the aqueous cleavage of the Si-Si bond of SiH3-SiH3 (a cluster model of silicon) by water (helped by HF), 3 further explicit waters, etchant at 1 mol/L, direct path with no adduct | r2SCAN-D4/SMD//B3LYP-D4 (remark: this method missed its lab check; the change with temperature is unreliable) | log10 of the pseudo-first-order Eyring rate constant per bond in s⁻¹ at 80 °C and 1 mol/L etchant: -8.2
wurtzite ZnO with Mg on 50% of the cation sites, (0001) film at +3% biaxial strain, one quasi-random Zn24Mg24O48 cell, single domain | r²SCAN (remark: not checked against measurements) | stiffness tensor element c11: 194 GPa | stiffness tensor element c12: 105 GPa | stiffness tensor element c13: 104 GPa | stiffness tensor element c33: 93 GPa | stiffness tensor element c44: 59 GPa
gaseous CoI3, name: cobalt triiodide | ωB97M-V//ωB97X-D3(BJ) | contribution of cobalt 3d atomic orbitals to the molecular orbital holding the excess electron in the relaxed anion: 88 % | contribution of iodine 5p atomic orbitals to the molecular orbital holding the excess electron in the relaxed anion: 12 % | rms radius of the anion orbital holding the extra electron after geometry relaxation: 1.2 Å
reaction Rh(CH3C(O)CHC(CH2)O)(cod)* → Rh(cod)* + CH3C(O)CHC(CH2)O* on Rh(111), cod: 1,5-cyclooctadiene | harmonic transition-state theory on optB88-vdW//rev-vdW-DF2 (remark: the same calculation in rev-vdW-DF2 missed its lab check on barriers) | decadic logarithm of the forward rate coefficient in s⁻¹ at 200 °C: 11.2 | decadic logarithm of the forward rate coefficient in s⁻¹ at 300 °C: 11.8 | decadic logarithm of the forward rate coefficient in s⁻¹ at 400 °C: 12.2 | log10(k_rev/s⁻¹) at 300 °C, per site at unit coverages: 10.1
the 180° domain wall on (100) in tetragonal BaTiO3, at -1.5% biaxial strain across the polar axis | r2SCAN+rVV10 | average titanium bond length within a domain: 2.001 Å | average barium bond length within a domain: 2.825 Å | average titanium bond length at the domain wall: 2.001 Å | average barium bond length at the domain wall: 2.824 Å | average bond distance around Ba in the transition state of domain-wall migration: 2.823 Å | average bond distance around Ti in the transition state of domain-wall migration: 1.993 Å
substitutional O at the Ti site 4.6 Å below the Si/Ti-terminated C54-TiSi2(131) surface, off-site relaxation of O, indices for a cell with a < b < c | r2SCAN+rVV10 on rescaled rev-vdW-DF2 geometries (remark: the same calculation in rev-vdW-DF2 missed its lab check on pure metals) | incorporation energy of O in place of Ti (vs. gaseous H2O less H2 for O, crystalline Ti for the removed atom): 3.52 eV
bare NiAl (110) substrate, C atom (in C4F4; bonded to 2 F and C) of reacted hexafluorobutadiene (split into 2 × F (on Al) and C4F4 (on Al and Ni)), adsorption density 1.08 nm⁻² | r2SCAN ΔSCF on r2SCAN+rVV10 geometries (remark: its lab check passed, but had no case like this; other products may be lower) | Fermi-referenced C 1s XPS binding energy calibrated to a single measured peak: 287.99 eV
Si in Fd-3m, potassium interstitial at the extrinsic Frank partial, Burgers vector 1/3⟨111⟩, line along ⟨110⟩, fault plane (111), core structure: 5/7 ring, with every atom fourfold, one defect per 15.4 Å of line | HSE06 on r2SCAN geometries (remark: the same calculation in r2SCAN missed its lab check) | binding energy to the dislocation (positive = attractive) for a mid-gap Fermi level, charge state 0 at the core and +1 in the bulk: 2.76 eV | defect–dislocation binding energy for q = +1, positive for attraction: 2.61 eV
ligand-exchange equilibrium [Ga(H2O)6]³⁺ + C5H7O2⁻ ⇄ [Ga(C5H7O2)(H2O)4]²⁺ + 2 H2O in aqueous medium, ligand, in any protonation state: acetylacetonate | ωB97M-V/C-PCM//B3LYP-D4 with no outer waters (remark: the same calculation in ωB97M-V/SMD missed its lab check) | common logarithm of the equilibrium binding constant at 25 °C: 34.4
C1 Hf1 in Fm-3m, vacancy-mediated Cu diffusion, Hf-site substitutional–vacancy pair, vacancy also on the Hf site | RPBE on r2SCAN geometries (remark: the same calculation in r2SCAN missed its lab check; a lower path may be missing) | diffusion activation energy at constant vacancy concentration: 2.00 eV
oxygen vacancy near the a-ZrO2/a-SiO2 interface, layer: amorphous ZrO2, distance from interface 1: 2.7 Å, bonded atoms: 3 Zr | r²SCAN (remark: one site in one model; the glass itself may hold the carrier; includes a wider rearrangement of the stack; not converged with the cell's size; a lower structure may be missing; the same calculation in HSE06 missed its lab check) | Et − Ev (+2/+1), a-ZrO2: 3.62 eV
a-SiO2 with F at an areal density of 4.1 × 10¹⁴ cm⁻², etch step (*O)SiF3 + HF(g) + HF(g) → *OH + HF(g) + SiF4(g) (HF breaking the last Si-O back bond, with a second HF as the proton's relay; once the site has reacted with 1 HF), Si site, reactant r(Si-F) = 1.56, 1.57, 1.57 Å and r(Si-O) = 1.61 Å, rupture of the 1.61 Å bond, A_cell = 1.45 nm² | HSE06-D3(BJ)//r2SCAN+rVV10 with a ωB97M-V cluster correction (remark: r2SCAN+rVV10 missed its lab check on barriers; one patch of a glass that a learned potential made; one site of one small amorphous model; the surface is metastable, as it has a lower form) | Ea (from the adsorbed state): 0.87 eV | transition-state energy relative to the separated reactants: 0.25 eV | activation energy of the reverse reaction starting from the adsorbed products: 1.10 eV | effective activation energy Ea,eff (largest rise from any state to any subsequent state, desorption included): 0.87 eV
Pd atom adsorbed on the mixed Pd–Si termination of Fe2P-type Pd2Si(11-21), terminating atoms displaced, lowest energy found at the periodicity of the truncated bulk | RPBE + transition-state theory with r2SCAN vibrations (remark: the same calculation in r2SCAN missed its lab check on pure metals' adatoms; the vibrations may not be converged with the k-points; the crystal distorts easily, so it may depend on the cell; may be far off, as the crystal is nearly unstable; the path runs obliquely to this direction) | log10 of the surface-defect hopping diffusivity in cm²/s at 300 °C, parallel to [11-2]: -7.2 | decimal logarithm of the thickness-weighted surface mass diffusivity δD in cm³/s at 100 °C, [11-2] direction, in the stoichiometric crystal: -26.0 | decimal logarithm of the thickness-weighted surface mass diffusivity δD in cm³/s at 300 °C, [11-2] direction, in the stoichiometric crystal: -20.0 | decimal logarithm of the thickness-weighted surface mass diffusivity δD in cm³/s at 400 °C, [11-2] direction, in the stoichiometric crystal: -18.3
a-Si2N2O (NH2: 1.7 nm⁻², OH: 3.4 nm⁻², NH: 3.4 nm⁻²), reaction O-H* + Hf(NMe2)4 → O-Hf(NMe2)3* + HNMe2 (with further changes of bonds; Hf(NMe2)4 = tetrakis(dimethylamido)hafnium), 1.18 nm² supercell | rev-vdW-DF2//r2SCAN+rVV10 (remark: not checked against measurements; its edge-sharing tetrahedra may be unusually reactive; one patch of a glass that a learned potential made; the slab has a lower form) | reaction energy including product desorption, relative to the separated reactants, with the surface annealed: -1.59 eV
wurtzite-type GaN with beryllium substituted on 12.5% and hafnium on 12.5% of the cation sites, stress-free, Ga36Be6Hf6N48 SQS supercell, one configuration | HSE06 (remark: not checked against measurements) | lattice constant a: 3.205 Å | lattice constant c: 5.102 Å
otherwise H-covered Ge(001)-2×1, reaction Si3H8(g) → Si2H5* + SiH3* (dissociative adsorption) at the two atoms of one dimer (bare Ge and bare Ge), 2.56 nm² cell | r2SCAN+rVV10 (remark: not checked against measurements) | E_ads of the unreacted molecule (negative = bound): -0.52 eV | E(product, best site found) − E(separated reactants): -2.23 eV
the gas-phase dissociative ionization e⁻ + CF3CHO → CF3 + HCO⁺ + 2 e⁻, parent molecule: trifluoroacetaldehyde | r2SCAN-D4//ωB97X-D3(BJ) | thermochemical reaction threshold ΔE(0 K): 11.68 eV
Pca2_1 Hf0.5Zr0.5O2:Sn with 6.25% Sn on the cation sublattice and 1.56% uncompensated O vacancies on the O sublattice, stress-free, Hf15Zr15Sn2O63 SQS supercell, one configuration | PBEsol (remark: not checked against measurements) | lattice constant a: 5.256 Å | lattice parameter b: 5.026 Å | lattice constant c: 5.068 Å
amorphous-phase InGaZnO4, In atom (bonded to 5 O; 2.89 Å from the defect) at interstitial H (charge +1; as a hydroxyl; nearest metals Zn at 2.5 Å, Ga at 2.5 Å, In at 2.6 Å, Zn at 2.6 Å and In at 2.9 Å) | r²SCAN (remark: not checked against measurements; a learned potential made the glass; includes a lasting rearrangement of the glass; without the cell's charged background, about 0.2 eV higher per unit of positive charge; with the core hole its sign may differ) | ΔEB(In 1s, initial state) with respect to the pristine-film In average: -0.08 eV | In 1s BE shift (initial state only, same atom, defective minus pristine): 0.19 eV
C1 Ti1 (311) surface in Fm-3m, relaxed 1×1 slab, t = 15.7 Å, layer spacing d = 0.65 Å at the cut, as-cleaved C/Ti surfaces, uppermost Ti on the Ti surface | r²SCAN (remark: may depend on the slab's thickness; r2SCAN probably overstates the clean faces' magnetism) | outward relaxation relative to the bulk-terminated position: -0.17 Å | in-plane shift Δr∥ from the bulk lattice site: 0.11 Å | net Bader charge: 1.33 e | d_min(Ti-C): 2.011 Å | local magnetic moment: 0.37 Bohr magnetons
the gas-phase dissociative electron attachment e⁻ + IrF2(NH2) → IrF(NH2)⁻ + F | CCSD(T)//ωB97X-D3(BJ) (remark: not checked against measurements) | thermochemical reaction threshold ΔE(0 K): 1.82 eV
electron-impact cracking of MoCl4(NH2) gas to MoCl4⁺ + NH2 + 2e⁻ | ωB97M-V//ωB97X-D3(BJ) (remark: not checked against measurements) | thermochemical reaction threshold ΔE(0 K): 11.01 eV
rutile TiO2, Co_i center | G0W0 from r2SCAN + r2SCAN relaxation energies (remark: a lower state may be missing; less sure for a partly filled d or f shell; the host's gap is unsure; not converged with the cell's size; not checked against measurements) | charge-state transition level (+4/+3) referenced to the VBM: 0.40 eV | charge-state transition level (+3/+2) referenced to the VBM: 2.20 eV
Al(CH3)2F(ads) → Al(CH3)2(ads) + F(ads) on the W(110) surface | optB88-vdW//rev-vdW-DF2 (remark: this method puts whole depositions too far uphill; a bond is so stretched that an adsorbate may be little more than its pieces) | ΔEr (each adsorbed species calculated separately): 0.46 eV